According to r2SCAN, PdCoZr₄ (P4/mmm, no. 123) has a density of states within about 0.2 eV of the Fermi level of 0.827 states/eV per atom, a spin polarisation near the Fermi level of 4.26 % and a largest spin moment on one atom of 1.529 μB.

At the vdW-DF-cx level, 1T-titanium(IV) sulfide ([11-20], [1-100] shear strain component = +3.38%) shows a density of states within about 0.2 eV of the Fermi level of 0.184 states/eV per atom, a mean Fermi velocity of 3.070 10⁵ m/s, an energy relative to the unstrained cell of 4.001 meV/atom and a shear stress of 2.042 GPa.

At the HSE03 level, PdIn₂Au₂Sb (R3m, no. 160) shows a density of states within about 0.2 eV of the Fermi level of 0.374 states/eV per atom.

At the rVV10+SOC level, AuNi₅ (P4/mmm, no. 123) shows a density of states within about 0.2 eV of the Fermi level of 1.528 states/eV per atom, a largest spin moment on one atom of 0.632 μB and a largest orbital moment on one atom, in size of 0.061 μB.

At the r2SCAN level, AgNiMg₂ (Fm-3m, no. 225) shows a density of states within about 0.2 eV of the Fermi level of 0.417 states/eV per atom, a mean Fermi velocity of 8.145 10⁵ m/s, a shear modulus (Hill average) of 33.81 GPa, a Young's modulus (Hill average) of 89.40 GPa, an elastic constant C11 of 102.7 GPa and an elastic constant C12 of 74.32 GPa.

At the AM05 level, InZnAgMn (P4mm, no. 99) (remark: doubtful) shows a density of states within about 0.2 eV of the Fermi level of 0.512 states/eV per atom and a spin polarisation near the Fermi level of -24.82 %.

At the r2SCAN+SOC level, GaCu₂Rh (P4/mmm, no. 123) (uniaxial [110] strain of +2%) shows a density of states within about 0.2 eV of the Fermi level of 0.224 states/eV per atom, a mean Fermi velocity of 6.736 10⁵ m/s, an energy relative to the unstrained cell of 3.646 meV/atom and a uniaxial stress, positive in tension of 4.586 GPa.

According to HSE06, Mn2FeNi (Pmm2) has a density of states within about 0.2 eV of the Fermi level of 0.531 states/eV per atom, a mean Fermi velocity of 4.020 10⁵ m/s, a shear modulus (Hill average) of 137.6 GPa, a Young's modulus (Hill average) of 359.4 GPa, a Poisson's ratio (Hill average) of 0.306 and a longitudinal speed of sound in a polycrystal of 7.275 km/s.

At the LDA level, Cu₄S₃O (I-42m, no. 121) (pressure: 7.5 GPa) shows a density of states within about 0.2 eV of the Fermi level of 0.400 states/eV per atom.

According to N12, ordered SrGa₁.₅Al₀.₅ (Cm, no. 8) has a density of states within about 0.2 eV of the Fermi level of 0.297 states/eV per atom.

At the HSE06 level, CuLaSi (I-4m2, no. 119) shows a density of states within about 0.2 eV of the Fermi level of 0.496 states/eV per atom.

At the rVV10 level, Au₂CuAsS₄ (I-42m, no. 121) shows a density of states within about 0.2 eV of the Fermi level of 0.205 states/eV per atom.

At the WC level, Zr₂LaCaO₆ (R32, no. 155) (using the CaLaTi₂O₆ cell parameters) shows a density of states within about 0.2 eV of the Fermi level of 0.361 states/eV per atom.

According to r2SCAN, WV₄Hf (F-43m, no. 216) has a density of states within about 0.2 eV of the Fermi level of 1.580 states/eV per atom.

At the vdW-DF3-opt2 level, Pt₂HfSe₅Te (P3m1, no. 156) ((0001) in-plane biaxial strain of -2.4%, no out-of-plane cell relaxation) shows a density of states within about 0.2 eV of the Fermi level of 0.218 states/eV per atom, an energy relative to the unstrained cell of 15.91 meV/atom and a mean in-plane stress, positive in tension of -4.539 GPa.

According to MS1, AlYLaZn (F-43m, no. 216) has a density of states within about 0.2 eV of the Fermi level of 0.717 states/eV per atom and a mean Fermi velocity of 3.341 10⁵ m/s.

According to HLE17, WTaS₂Se₂ (P3m1, no. 156) ((0001) in-plane biaxial strain of +3%, no out-of-plane cell relaxation) has a density of states within about 0.2 eV of the Fermi level of 0.533 states/eV per atom.

At the LDA level, Cu3Au-type Ir₃Ti ((001) biaxial strain, ε = -1%) shows a density of states within about 0.2 eV of the Fermi level of 0.627 states/eV per atom, a mean Fermi velocity of 5.230 10⁵ m/s, an energy relative to the unstrained cell of 4.239 meV/atom and a mean in-plane stress, positive in tension of -5.031 GPa.

According to PBEsol, Sn₄Cu₂Pd (R-3m, no. 166) has a density of states within about 0.2 eV of the Fermi level of 0.367 states/eV per atom, a shear modulus (Hill average) of 31.44 GPa, a Young's modulus (Hill average) of 84.49 GPa, an elastic constant C11 of 125.5 GPa, an elastic constant C12 of 80.89 GPa and an elastic constant C13 of 63.50 GPa.

According to LDA, W₃TaC₂N₂ (P3m1, no. 156) has a density of states within about 0.2 eV of the Fermi level of 0.307 states/eV per atom.

At the r2SCAN+rVV10 level, AlSc₂N (P6₃/mmc, no. 194) shows a density of states within about 0.2 eV of the Fermi level of 0.517 states/eV per atom.

At the SCAN level, Sn₂YMg (P4/mmm, no. 123) ([001], [110] shear strain component = +0.75%) shows a density of states within about 0.2 eV of the Fermi level of 0.436 states/eV per atom, a mean Fermi velocity of 7.556 10⁵ m/s, an energy relative to the unstrained cell of 0.137 meV/atom and a shear stress of 0.235 GPa.

At the OFR2 level, Nb₃TaCN (Cm, no. 8) shows a density of states within about 0.2 eV of the Fermi level of 0.619 states/eV per atom.

At the rSCAN level, WTa₂B₆ (R-3m, no. 166) shows a density of states within about 0.2 eV of the Fermi level of 0.361 states/eV per atom.

At the r2SCAN level, W3N (P6322) (on the lattice of Ti3N) shows a density of states within about 0.2 eV of the Fermi level of 0.490 states/eV per atom.

According to PBEsol, MoSi2-type Ti2Pd (I4/mmm) (-2.25% uniaxial strain along [100], other dimensions held) has a density of states within about 0.2 eV of the Fermi level of 0.633 states/eV per atom, a mean Fermi velocity of 4.071 10⁵ m/s, an energy relative to the unstrained cell of 6.854 meV/atom and a uniaxial stress, positive in tension of -5.766 GPa.

According to PBEsol, Ti₂HfScC₄ (P2/m, no. 10) has a density of states within about 0.2 eV of the Fermi level of 0.275 states/eV per atom, a shear modulus (Hill average) of 156.4 GPa, a Young's modulus (Hill average) of 383.3 GPa, a Poisson's ratio (Hill average) of 0.225, a longitudinal speed of sound in a polycrystal of 7.988 km/s and a transverse speed of sound in a polycrystal of 4.757 km/s.

At the PBEsol level, Cr3Al (Fm-3m) (on the lattice of Co3Al) shows a density of states within about 0.2 eV of the Fermi level of 1.026 states/eV per atom, a mean Fermi velocity of 2.836 10⁵ m/s and a largest spin moment on one atom of 0.000 μB.

According to optB88-vdW, Nb₅TiN₃ (Cm, no. 8) has a density of states within about 0.2 eV of the Fermi level of 0.351 states/eV per atom.

At the r2SCAN+SOC level, SnIn₂Au₃ (R32, no. 155) shows a density of states within about 0.2 eV of the Fermi level of 0.380 states/eV per atom.

At the LDA level, TiTaSb (P4/nmm, no. 129) (using the HfTiSb cell parameters) shows a density of states within about 0.2 eV of the Fermi level of 0.737 states/eV per atom.

At the HSE12s level, Nb6Cr (C2/m) (+1% uniaxial strain along [100], other dimensions held) shows a density of states within about 0.2 eV of the Fermi level of 0.929 states/eV per atom, an energy relative to the unstrained cell of 1.251 meV/atom and a uniaxial stress, positive in tension of 2.583 GPa.